DFT results

Sn<sub>4</sub>RuMn in I422 / r²SCAN, under hydrostatic pressure / bulk modulus B under hydrostatic conditions: 96.3 GPa
LiPdBe4 in F-43m / r²SCAN / shear modulus of elasticity: 80 GPa / modulus of elasticity in tension: 195 GPa
Sc4SbS3 in Cmmm / r²SCAN / net magnetization: 0.0 μB/atom
wollastonite (calcium metasilicate) in P-1 / r²SCAN / ΔE<sub>f</sub>: -3.3 eV/atom; vs measured: formation enthalpy -378.6 kcal/mol, or -3.284 eV/atom (β (wollastonite), 298 K)